With PBE, we obtain for PdCo2NiO4 (P2/m) (-1.5% biaxial strain in the (100) plane) a lattice constant a of 4.963 Å, a lattice constant b of 2.801 Å, a lattice constant c of 5.928 Å, a density of 7.223 g/cm³, a mean distance to the nearest neighbour of 1.875 Å and a shortest distance from O to its first shell of neighbours of 1.849 Å.
With PBE, we obtain for GdN (Fm-3m) (-3% biaxial strain in the (001) plane) a net magnetic moment of 3.50 μB per atom. When unstrained GdN (Fm-3m) is measured, the saturation moment per atom is 3.3 μB (0 K).
Calculations on hexagonal beryllium (No. 194) (-0.8% biaxial strain in the (0001) plane) with PET-MAD-S 1.6 (machine-learned potential) yield an energy relative to the unstrained cell of 1.047 meV/atom and a mean in-plane stress, positive in tension of -2.648 GPa.
With PBE, we obtain for trigonal ordered Zn0.5Cd0.5Te (No. 156) (-2.25% uniaxial strain along [11-20], other dimensions held) a mean distance to the nearest neighbour of 2.732 Å, a shortest distance from Zn to its first shell of neighbours of 2.666 Å and a longest distance from Zn to its first shell of neighbours of 2.724 Å.
Calculations on rhombohedral ordered Ga0.5Al0.5N (No. 160) with PW91 yield a mean electron effective mass of 0.21 electron masses.
Calculations on monoclinic ordered Zr0.25Ti0.75N (No. 12) (+1% biaxial strain in the (010) plane) with PBE yield a volume of 10.4 Å³ per atom.
Calculations on orthorhombic Pb4SSeTe2 (No. 25) (-1.6% biaxial strain in the (001) plane) with PBE yield a lattice constant a of 4.390 Å, a lattice constant b of 6.295 Å, a lattice constant c of 9.092 Å, a density of 7.898 g/cm³, a mean distance to the nearest neighbour of 3.064 Å and a shortest distance from S to its first shell of neighbours of 2.936 Å.
With PET-OMat-S (machine-learned potential), we obtain for Hg2Ca2AsSb (P4mm) a bulk modulus of 29 GPa.